DFT results

Q: What does r2SCAN give for Na3La2Th (space group P-3m1)?
A: The formation energy is 0.0 eV per atom.